When K<sub>2</sub>ZnZrO<sub>4</sub> (F-43m) is calculated with PET-MAD-S 1.6 (machine-learned potential), the atomic volume is 22 Å³/atom.